According to DFT (PBE), Al4Sb3As (P3m1) has a mass density of 3.988 g/cc, a mean NN distance of 2.615 Å, an a of 4.309 Å, a c of 14.19 Å and a mean distance between the aluminum site and the 4 closest atoms of 2.647 Å.

At the DFT (PBEsol) level, Ti2N2O (#139) shows a mass density of 3.327 g/cc, a mean NN distance of 1.880 Å, an a of 3.756 Å, a c of 9.888 Å and a mean distance between the titanium site and the 4 closest atoms of 1.946 Å.

At the DFT (PBE) level, Y2Sc2GaN5 (I4/mmm) shows a mass density of 5.321 g/cc, a mean NN distance of 2.179 Å, an a of 3.345 Å, a c of 22.73 Å and a mean distance between the gallium site and the 6 closest atoms of 2.261 Å.

According to DFT (PBE), LiAuS2 (#15) has a mass density of 5.479 g/cc, a mean NN distance of 2.398 Å, an a of 12.29 Å, a lattice parameter b of 4.355 Å, a c of 6.319 Å and a β angle of the conventional unit cell of 106.1 deg.

According to DFT (PBEsol), sphalerite-type CdSe has a mass density of 5.626 g/cc, a mean NN distance of 2.637 Å, an a of 6.091 Å and a mean distance between the selenium site and the 4 closest atoms of 2.637 Å. Experimentally, it has a density of 5.57 g/cm³ (sphalerite) and a = 6.077 Å (zinc blende, perpendicular to surface, X-ray diffraction).

At the DFT (PBE) level, CuBiS2 (#160) shows a mass density of 5.797 g/cc, a mean NN distance of 2.445 Å, an a of 3.995 Å, a c of 20.93 Å and a mean first-shell distance ⟨R⟩ for the S site of 2.530 Å. As measured, CuBiS2 (emplectite, Pnma) has a density of 6.38 g/cm³ (298 K).

According to PBE+D3(BJ), W2Se3Te (#156) has a mass density of 9.707 g/cc, a mean NN distance of 2.569 Å, an a of 3.332 Å, a c of 13.03 Å and a mean distance between the tungsten site and the 6 closest atoms of 2.583 Å.

According to DFT (PBEsol), SrHg (#63) has a mass density of 7.477 g/cc, a mean NN distance of 3.268 Å, an a of 4.192 Å, a lattice parameter b of 11.95 Å, a c of 5.109 Å and a mean distance between the mercury site and the 9 closest atoms of 3.328 Å.

At the DFT (PBE) level, HfC (#194) shows a mass density of 11.92 g/cc, a mean NN distance of 2.371 Å, an a of 3.263 Å, a c of 5.759 Å and a mean distance between the carbon site and the 6 closest atoms of 2.371 Å. When HfC (NaCl type, Fm-3m) is measured, the density is 12.67 g/cm³ (X-ray density).

At the DFT (PBEsol) level, Cu3O4 (#227) shows a mass density of 6.139 g/cc, a mean NN distance of 1.927 Å, an a of 8.198 Å and a mean first-shell distance ⟨R⟩ for the Cu site of 1.959 Å.

At the DFT (PBE) level, CoAgGa (P3m1) (spins alternating (10-11) planes) shows a mass density of 8.829 g/cc and a mean NN distance of 2.549 Å.

According to DFT (PBE), GeMg2Se3 (P-3m1) has a mass density of 4.566 g/cc, a mean NN distance of 2.776 Å, an a of 3.945 Å, a c of 9.661 Å and a mean distance between the germanium site and the 6 closest atoms of 2.836 Å.

According to DFT (r2SCAN), LuTaO4 (#115) has a mass density of 10.44 g/cc, a mean NN distance of 2.068 Å, an a of 3.541 Å, a c of 5.326 Å and a mean distance between the lutetium site and the 4 closest atoms of 2.134 Å. In the lab, LuTaO4 (phase not stated) shows a density of 9.75 g/cm³.

At the DFT (PBE) level, CaAl2HfO6 (#44) shows a mass density of 5.972 g/cc, a mean NN distance of 1.954 Å, an a of 5.276 Å, a lattice parameter b of 7.509 Å, a c of 5.173 Å and a mean first-shell distance ⟨R⟩ for the Ca site of 2.199 Å.

According to DFT (PBE), zinc-blende InAs (#216) (ε_biax = -1% in the (001) plane) has a mass density of 5.408 g/cc, a mean NN distance of 2.665 Å, a smallest first-neighbour distance of indium of 2.665 Å, a longest In–X distance (X = first-shell neighbor) of 2.665 Å and an ε⊥ (normal to the (001) plane) of 1.068 %. When unstrained InAs (zincblende, F-43m) is measured, the density is 5.7 g/cm³ (298 K).

At the DFT (r2SCAN) level, PtTi (#198) (remark: doubtful) shows a mass density of 12.47 g/cc.

According to DFT (r2SCAN), Cd4Pb2S3Se3 (#156) has a mass density of 5.478 g/cc, a mean NN distance of 2.643 Å, an a of 4.290 Å, a c of 22.77 Å and a mean distance between the lead site and the 4 closest atoms of 2.905 Å.

At the rev-vdW-DF2 level, WSnS4 (#187) shows a mass density of 5.944 g/cc, a mean NN distance of 2.511 Å, an a of 3.379 Å, a c of 12.17 Å and a mean distance between the sulfur site and the 3 closest atoms of 2.511 Å.

According to DFT (PBE), SnGeO4 (#216) has a mass density of 2.806 g/cc, a mean NN distance of 1.768 Å, an a of 8.455 Å and a mean distance between the tin site and the 4 closest atoms of 1.924 Å.

According to DFT (PBEsol), Hf2Si2CGe3 (Amm2) has a mass density of 6.836 g/cc, a mean NN distance of 2.201 Å, an a of 3.694 Å, a lattice parameter b of 6.656 Å, a c of 12.71 Å and a mean first-shell distance ⟨R⟩ for the Hf site of 2.473 Å.

At the DFT (PBE) level, MnFePdNi9 (#99) shows a mass density of 8.927 g/cc, a mean NN distance of 2.507 Å, an a of 3.589 Å, a c of 10.76 Å and a mean distance between the palladium site and the 12 closest atoms of 2.575 Å.

At the DFT (PBEsol) level, FeMn3Zn4 (P4/mmm) shows a mass density of 8.012 g/cc, a mean NN distance of 2.583 Å, an a of 5.282 Å, a c of 3.582 Å and a mean distance between the iron site and the 8 closest atoms of 2.579 Å.

At the PBE+D3(BJ) level, Ga2TeSe (#160) shows a mass density of 5.283 g/cc, a mean NN distance of 2.513 Å, an a of 3.938 Å, a c of 24.30 Å and a mean distance between the gallium site and the 4 closest atoms of 2.548 Å.

According to PBE+D3(BJ), ScSbTe3 (#160) has a mass density of 6.120 g/cc, a mean NN distance of 2.920 Å, an a of 4.154 Å, a c of 29.94 Å and a mean distance between the scandium site and the 6 closest atoms of 2.923 Å.

At the DFT (PBE) level, VPt2NiSi2 (Pmc21) shows a mass density of 10.85 g/cc, a mean NN distance of 2.387 Å, an a of 3.750 Å, a lattice parameter b of 7.442 Å, a c of 6.096 Å and a mean distance between the platinum site and the 4 closest atoms of 2.424 Å.

According to DFT (PBEsol), Ga4PN3 (#215) has a mass density of 5.479 g/cc, a mean NN distance of 2.032 Å, an a of 4.742 Å and a mean distance between the nitrogen site and the 4 closest atoms of 2.006 Å.

At the DFT (PBE) level, CeNi4Sn (#65) shows a mass density of 8.707 g/cc, a mean NN distance of 2.547 Å, an a of 5.124 Å, a lattice parameter b of 8.807 Å, a c of 4.172 Å and a mean distance between the tin site and the 8 closest atoms of 2.612 Å.

At the DFT (PBE) level, V3InO6 (#146) (AFM, alternating (10-10) planes) shows a mass density of 2.620 g/cc and a mean NN distance of 1.767 Å.

At the DFT (PBEsol) level, ZrW3Si2Ge2 (Pmm2) shows a mass density of 11.12 g/cc, a mean NN distance of 2.586 Å, an a of 3.112 Å, a lattice parameter b of 7.757 Å, a c of 5.220 Å and a mean distance between the tungsten site and the 12 closest atoms of 2.832 Å.

According to DFT (PBE), GaAlSe3 (R32) has a mass density of 5.100 g/cc, a mean NN distance of 2.560 Å, an a of 6.529 Å, a c of 17.65 Å and a mean distance between the selenium site and the 4 closest atoms of 2.611 Å.

According to DFT (PBEsol), WCo3PtNi3 (#115) has a mass density of 13.17 g/cc, a mean NN distance of 2.510 Å, an a of 3.579 Å, a c of 7.203 Å and a mean distance between the tungsten site and the 12 closest atoms of 2.513 Å.

According to DFT (r2SCAN), ZrGeSi2O8 (P3) has a mass density of 2.577 g/cc, a mean NN distance of 1.653 Å, an a of 5.278 Å, a c of 9.294 Å and a mean distance between the zirconium site and the 4 closest atoms of 1.952 Å.